Calculated properties

amorphous Al3Li, melt-quenched, atoms at rest
functional: LDA + Kubo-Greenwood on PBEsol geometries
remark: the same calculation in r2SCAN missed its lab check on glasses; a learned potential made the glass
resistivity at 0 K: 45.5 micro-ohm cm

bare Si(100), with buckled dimers (p(2×2)), surface Si atom (bonded to 3 Si, and to Zn of the adsorbate; 0.2 Å below the adsorbate-free surface's top heavy atom) beside reacted ZnMe2 (split into CH3Zn (on Si) and CH3 (on Si)), coverage 0.85 per nm²
functional: r²SCAN ΔSCF on r²SCAN+rVV10 geometries
remark: its lab check passed, but had no case like this; other products may be lower
Si 2p3/2 XPS peak position on a binding-energy scale zeroed at the adsorbate-free surface's vacuum level and calibrated with one measured line: 103.90 eV
silicon 2p3/2 core-electron binding energy shift (ΔCEBE) from the same level in the substrate: -0.35 eV
initial-state part of BE(Si 2p3/2) − BE(substrate Si 2p3/2): -0.44 eV
Si 2p3/2 final-state shift vs. the substrate line: 0.09 eV

V-for-Mo substitution in freestanding monolayer 2H-MoTe2
functional: rev-vdW-DF2
remark: a lower bound, as the guest's own compounds aren't counted; not checked against measurements
formation energy of the neutral defect, Mo-rich, relative to body-centred cubic V: 0.12 eV
formation energy of the neutral defect, Te-rich, relative to body-centred cubic V: -0.41 eV

Al(111) with 3.6×10¹⁴ I/cm² on its terrace, etch step *AlI + *I → AlI2(g) (the Al is an adatom, and takes I from the terrace), surface area of 1.10 nm² per cell
functional: r²SCAN+rVV10
remark: not checked against measurements; another form of the site takes a further ligand with no barrier; other bonds change too; the saddle may be that of another motion
reverse activation energy from the adsorbed products: 0.31 eV